{"formula": "amorphous In-Ga-Zn oxide (In:Ga:Zn = 1:3:2)", "case": "O atom (neighbours Ga at 1.89 Å (which has 4 O), Ga at 2.08 Å (5 O), Zn at 2.09 Å (4 O), Zn at 2.12 Å (5 O)), defect-free, quenched sample 3, 1 eV broadening, energy scale calibrated to ZnO's measured peak", "xc": "LAK with a full core hole on r²SCAN geometries", "remark": "such values missed their lab check; a learned potential made the glass", "O K-edge onset energy (σ = 0.25 Mb) [eV]": 532.26, "centre of gravity of the oxygen K-edge X-ray absorption spectrum over 528–548 eV [eV]": 538.35, "energy of the 1st of 3 peaks in the oxygen K-edge X-ray absorption spectrum [eV]": 534.8, "O K-edge absorption peak energy (2nd of 3 peaks) [eV]": 536.3, "energy of the 3rd of 3 absorption maxima at the oxygen K edge [eV]": 542.0}
{"formula": "gaseous FeBr(CO)", "case": "name: bromo(carbonyl)iron", "xc": "ωB97X-D3(BJ)", "interatomic distance d(Fe-Br) [Å]": 2.309, "interatomic distance d(Fe-C) [Å]": 1.837, "bond angle ∠(Br–Fe–C) [°]": 180}
{"formula": "polar orthorhombic (Pca21) HfO2 with Al on 6.25% of the cation sites, Ce on 3.12% of the cation sites and compensating vacancies on 1.56% of the O sites", "case": "stress-free, one quasi-random Hf29Al2CeO63 cell, uniform polarization reversal with the polar and spacer layers swapping roles", "xc": "r²SCAN+rVV10", "remark": "another path to the same state is lower", "V‡ per cation site [Å3]": 34.85, "computed VBM–CBM gap (at the transition state) [eV]": 2.05}
{"formula": "Ga-Zn-O in the amorphous phase (Ga:Zn at. ratio 1:2)", "case": "O atom (bonded to 2 Ga and 1 Zn; 2.55 Å from the defect) at interstitial H (charge -1; as H on metal; nearest metals Ga at 1.6 Å, Zn at 1.8 Å, Zn at 2.8 Å, Ga at 2.9 Å and Ga at 2.9 Å)", "xc": "HSE06 on r²SCAN geometries", "remark": "such values missed their lab check; a learned potential made the glass; usually not the lowest form at this charge", "¹⁷O C_Q [MHz]": -5.15}
{"formula": "dimer-reconstructed Si(100)-(2×1) surface with each dimer atom capped by one F", "case": "etch step (*Ge)2SiF2 + F(g) → (*Ge)SiF3 + *Ge• (F• breaking the Si-Ge back bond, from the Si side; once the site has reacted with 1 F2; Ge in place of two of the site's Si neighbours), cell area 1.18 nm²", "xc": "r²SCAN+rVV10", "remark": "the path was followed in a higher electronic state", "zero-point energy correction to the reaction energy, from separated reactants to product [eV]": 0.07}
{"formula": "tmm adsorbed on Cu(111)", "case": "tmm: trimethylenemethane", "xc": "RPBE//rev-vdW-DF2", "remark": "the same calculation in rev-vdW-DF2 missed its lab check", "formation energy relative to CH₄(g) and H₂(g) [eV]": 5.54}
{"formula": "BuNH2 adsorbed on bare Cu2O(111)", "case": "not dissociated, surface concentration 0.81E14 cm-2", "xc": "r²SCAN+rVV10", "adsorption energy, negative when adsorption is favourable [eV]": -2.07}
{"formula": "the reaction CCCC* → CCC* + C* on Rh(111)", "xc": "harmonic transition-state theory on rev-vdW-DF2", "remark": "this method missed its lab check on barriers", "decadic logarithm of the forward rate coefficient in s⁻¹ at 200 °C": 0.1, "decadic logarithm of the forward rate coefficient in s⁻¹ at 300 °C": 2.3, "decadic logarithm of the forward rate coefficient in s⁻¹ at 400 °C": 3.8, "log₁₀(k_−1/s⁻¹), reverse step, per site with θ = 1 for each reacting adsorbate, T = 300 °C": -0.2}
{"formula": "monoclinic HfO2", "sg": "P21/c", "case": "Si on Hf's site next to interstitial N, in its lowest form at each charge", "xc": "DD-r²SCAN", "remark": "not checked against measurements", "(+/-) CTL above the VBM [eV]": 3.07, "dε(+1/-1)/dP, referenced to the VBM [meV/GPa]": 16, "pressure dependence of the (+1/-1) level depth below E_C, d(E_C − E_T)/dP [meV/GPa]": -8}
{"formula": "bare c(4×4)β-reconstructed GaAs(001) surface", "case": "reaction HCl(g) → Cl* + H* (dissociative adsorption) at the two atoms of one dimer (bare As and bare As), middle dimer in its block, cell area 1.28 nm²", "xc": "r²SCAN+rVV10", "R(Cl-As) in the transition-state geometry, new bond [Å]": 3.00, "R(H-As) in the transition-state geometry, new bond [Å]": 1.56, "TS bond length of the Cl–H bond that is cleaved [Å]": 2.01, "lower bound on the imaginary vibrational wavenumber of the transition state [cm⁻¹]": 553}
{"formula": "amorphous In-Ga-Zn oxide (In:Ga:Zn = 1:1:2)", "case": "In atom (with a share of the trapped electrons; neighbours O at 2.14, 2.20, 2.31 and 2.34 Å; nearest metal Zn at 2.75 Å; 1.69 Å from the defect) at an O vacancy holding one H (charge -1; as H on metal; the missing O was bonded to 2 In and 2 Zn; nearest metals In at 1.7 Å, Zn at 1.9 Å, Zn at 2.0 Å, Zn at 2.6 Å and Zn at 3.3 Å)", "xc": "r²SCAN", "remark": "a learned potential made the glass; it may ionize in a larger cell; metals trap two of the electrons, and in HSE06 such forms are almost never as stable as charge +1; includes a lasting rearrangement of the glass", "s-electron gain inside the atomic sphere vs. the same atom with no defect": 0.14}
{"formula": "amorphous Ta2O5 with 4.7 OH per nm²", "case": "inhibitor layer of bis(dimethylamino)dimethylsilane (bound by SiMe2(NMe2)2 + H* → SiC4H12N* + C2H7N), 1.27 nm² cell", "xc": "optB88-vdW//r²SCAN+rVV10", "remark": "r2SCAN+rVV10 missed its lab check on layers' densities and losses; one patch of a glass that a learned potential made; the slab has a lower form", "ΔE per molecule added, θ = 0 → 0.8 nm⁻² [eV]": -1.72, "ΔE per molecule added, θ = 0.8 → 1.6 nm⁻² [eV]": -1.63, "ΔE per molecule added, θ = 1.6 → 2.4 nm⁻² [eV]": -1.16, "ΔE per molecule added, θ = 2.4 → 3.1 nm⁻² [eV]": -0.93, "ΔE per molecule added, θ = 3.1 → 3.9 nm⁻² [eV]": 0.54}